hexagonal HoInO3, (10-10) face by r2SCAN → surface energy per unit area 1.25 J/m²